Calculated properties

According to BEEF-vdW + harmonic transition-state theory on rescaled rev-vdW-DF2 geometries and vibrations, outward diffusion of H at the Ru(10-11) surface (the most weakly bound atom of an adsorbed layer of 15.1 H atoms/nm² (10 per cell), with the others left on the surface, from its most stable site up to 2.15 Å deep to that on the surface, no tunneling) (remark: not checked against measurements; the saddle leads to a state with another adatom moved) has a log₁₀ k (T = 200 °C, k in s⁻¹) of 7.9, a log₁₀ k (T = 300 °C, k in s⁻¹) of 8.8 and a log₁₀ k (T = 400 °C, k in s⁻¹) of 9.5.

At the transition-state theory on r2SCAN+rVV10 level, the reaction Si-Si + H2 → Si-H + H-Si of one molecule with one Si-Si bond in amorphous SiOₓ with x = 1.75 (modelled as Si40O70) (at one 2.35 Å bond picked as typical, with the attacked Si bonded to 3 O and 1 Si, and the leaving Si to 3 O and 1 Si at angles of 105°, 112° and 116° to the bond) (remark: not checked against measurements; the glass is a bond-switching model; other bonds change too; may be several orders of magnitude too high; no tunnelling or back reaction) shows a log10 rate coefficient (s⁻¹, molecule already at the bond, 25 °C) of -37.9 and a log10 of the reaction rate per bond in s⁻¹ at 25 °C, in equilibrium with the gas at 1 bar of -40.7.

At the transition-state theory on r2SCAN+rVV10 level, the reaction Ge-O + CH3OH → Ge-OCH3 + H-O of one molecule with one Ge-O bond in glassy GeO$_2$ (single reaction site picked for a low TS: breaking bond 1.75 Å, first shell of attacked Ge 4 O, first shell of leaving O 2 Ge, angle at leaving atom 113°) (remark: not checked against measurements; a learned potential made the glass; may be several orders of magnitude too high; the attacked bond doesn't fully break; no tunnelling or back reaction) shows a log10 rate coefficient (s⁻¹, molecule already at the bond, 25 °C) of 5.7 and a log10 of the reaction rate per bond in s⁻¹ at 25 °C, in equilibrium with the gas at 1 bar of 5.7.